compound, space group, case, functional, result
CaMg2Sb2, #164, "(0001) surface, film 22.7 angstroms in thickness", DFT (PBE), avg. NN distance rNN 2.924 angstrom; distance between the top and bottom atomic planes of the slab 20.27 angstrom; min. internuclear distance 2.772 angstrom
hexagonal gallium(II) telluride, -, "two-dimensional (2D) nanosheet, 1 ML", r2SCAN+D3(BJ), avg. NN distance rNN 2.546 angstrom; out-of-plane distance between the outermost atoms 4.951 angstrom; length of lattice vector a 4.067 angstrom
Al2CO (aluminum monoxycarbide), #187, "(11-20) surface, film 5.2 angstroms in thickness", r2SCAN meta-GGA, avg. NN distance rNN 1.924 angstrom; distance between the top and bottom atomic planes of the slab 3.660 angstrom; min. internuclear distance 1.903 angstrom
Li2TaNbO6, #148, "(11-20) surface, film 5.2 angstroms in thickness", DFT (PBE), avg. NN distance rNN 1.883 angstrom; distance between the top and bottom atomic planes of the slab 4.782 angstrom; min. internuclear distance 1.782 angstrom